Within r2SCAN, Si: silicon with 2 O and 1 H added, in charge state −1, structure 291cc4 is found to have an energy difference ΔE with respect to the starting configuration of -1.03 eV.